Computed values

Compound; Case; Functional; Remark; IS energy vs. isolated neutral passivated site + NH3(g) [eV]; Transition state (TS) energy with the non-interacting neutral passivated defect and NH3 gas molecule as the reference [eV]; Final-state energy minus the summed energies of the separate neutral passivated site and gas-phase NH3 molecule [eV]
threefold-coordinated Si with a dangling bond and three Si neighbours near the interface of SiO2 with Si0.75Ge0.25(001) pseudomorphically strained to Si; 0.8 Å into the Si0.75Ge0.25 from interface 2, total charge 0, reaction: Si-H + NH3 → Si-NH2 + H2; DFT-HSE06; "one path at one site in one model; not checked against measurements"; 0.82; 1.83; 0.92